Calculated properties

Compound & Symmetry & Method & Computed electronic band gap [eV] \\
\hline
WHf$_3$S$_4$Se$_4$ & No. 160 & DFT-r2SCAN & 0.00 \\